Formula, Symmetry, Functional, Result, experiment
tetragonal Tl2ZrI5Cl, I4mm, r2SCAN+rVV10 shifted to the HSE06 gap, refractive index at 589 nm (across c) 2.56; refractive index at 589 nm (along c) 2.59, -
rhombohedral K3LiCe3S8, R-3m, r2SCAN+rVV10 shifted to the HSE06 gap, refractive index at 589 nm (across c) 3.14; refractive index at 589 nm (along c) 2.37, -
triclinic MgCrSF5, P-1, r2SCAN+U shifted to the HSE06 gap, refractive index at 589 nm (at 20° from c) 1.68; refractive index at 589 nm (at 64° from a) 1.85; refractive index at 589 nm (at 26° from a) 2.20, -
monoclinic LiScP2O7, P2_1, r2SCAN shifted to the HSE06 gap, refractive index at 589 nm (nearly perpendicular to the ab plane) 1.60; refractive index at 589 nm (at 7° from a) 1.62; refractive index at 589 nm (along b) 1.62, -
monazite-type CaSO4, P2_1/c, r2SCAN shifted to the HSE06 gap, refractive index at 589 nm (along b) 1.66; refractive index at 589 nm (nearly perpendicular to the ab plane) 1.67; refractive index at 589 nm (at 3° from a) 1.69, "CaSO4 (γ, P6222): refractive index 1.505 (at 589 nm, in the basal plane)"
Rb2RuBrCl5, I4mm, r2SCAN+rVV10 shifted to the HSE06 gap, refractive index at 589 nm (across c) 1.87; refractive index at 589 nm (along c) 1.51, -
YbRe2O8, P-3m1, r2SCAN+rVV10 shifted to the HSE06 gap, refractive index at 589 nm (across c) 0.24; refractive index at 589 nm (along c) 1.49, -
DyPaMoO6, P42nm, r2SCAN shifted to the HSE06 gap, refractive index at 589 nm (across c) 2.38; refractive index at 589 nm (along c) 2.49, -
orthorhombic BaI2, Pnma, r2SCAN shifted to the HSE06 gap + spin-orbit coupling, refractive index at 589 nm (along a) 2.11; refractive index at 589 nm (along b) 2.11; refractive index at 589 nm (along c) 2.12, -
tetragonal Li2LaPrO2Te2, P4mm, r2SCAN shifted to the HSE06 gap, refractive index at 589 nm (across c) 2.57; refractive index at 589 nm (along c) 2.47, -
Mg4HgS5, R3m, r2SCAN shifted to the HSE06 gap, refractive index at 589 nm (across c) 2.29; refractive index at 589 nm (along c) 2.20, -
monoclinic HgIn2SnBr4, C2/m, r2SCAN+rVV10 shifted to the HSE06 gap, refractive index at 589 nm (at 29° from c) 2.80; refractive index at 589 nm (at 52° from a) 3.29; refractive index at 589 nm (along b) 3.66, -
triclinic C18H18Br2N2O2, P-1, r2SCAN+rVV10 shifted to the HSE06 gap, refractive index at 589 nm (at 32° from b) 1.57; refractive index at 589 nm (at 26° from a) 1.86; refractive index at 589 nm (at 20° from c) 2.03, -
orthorhombic TlCe2CuS4, Cmcm, r2SCAN shifted to the HSE06 gap, refractive index at 589 nm (along a) 2.53; refractive index at 589 nm (along b) 2.53; refractive index at 589 nm (along c) 2.59, -
orthorhombic Ag2CdSiSe2S2, Fmm2, r2SCAN shifted to the HSE06 gap, refractive index at 589 nm (along a) 2.60; refractive index at 589 nm (along b) 2.75; refractive index at 589 nm (along c) 2.75, -
C16H15BrN2OS2, P-1, r2SCAN+rVV10 shifted to the HSE06 gap, refractive index at 589 nm (at 29° from c) 1.68; refractive index at 589 nm (at 41° from b) 2.10; refractive index at 589 nm (at 37° from a) 2.34, -